Simulation summary

orthorhombic calcium scandium platinum silicide (Ca2ScPt4Si3) in C222
functional: HISS
density of states within about 0.4 eV of the Fermi energy: 0.400 states/eV per atom

tetragonal Al2BAs3 in I-4m2, (1 0 0) surface plane, t_film = 7.5 Å
functional: SCAN+rVV10
remark: doubtful: it includes the strain energy of another functional's geometry
surface energy γ: 0.92 J/m2

BaInGa2Ge in C2, (100) surface, 7.2 Å film
functional: mBEEF
remark: doubtful
density of states within about 0.2 eV of the Fermi energy: 0.329 states/eV per atom

hexagonal UPt3, (10-10) surface plane, t_film = 9.8 Å
functional: HISS
density of states within about 0.2 eV of the Fermi energy: 0.280 states/eV per atom
spin polarization ratio near the Fermi energy: 22.66 %
maximum local spin moment: 1.978 Bohr magnetons

cubic intermetallic TaCo2 in Fd-3m, Re-on-Co substitution, substitution level 1/16
functional: r2SCAN meta-GGA
remark: doubtful: it includes the strain energy of another functional's geometry
ΔE_sub: -0.01 eV

rhombohedral Zr5C3N2 in R-3m, neutral Zr vacancy defect (site 2 of 3), supercell size: 40 atoms
functional: DFT-LDA
density of states within about 0.4 eV of the Fermi energy: 0.183 states/eV per atom

orthorhombic intermetallic Zr2Pd2Au in Cmcm
functional: HSE06 hybrid DFT
density of states within about 0.2 eV of the Fermi energy: 0.504 states/eV per atom

orthorhombic Mn4BrClI10 in Imm2
functional: rev-vdW-DF2
remark: doubtful: the cell and its end members may not have kept one structure
mixing energy relative to Mn2ClI5 and Mn2BrI5 in the Amm2 structure: -0.047 meV per atom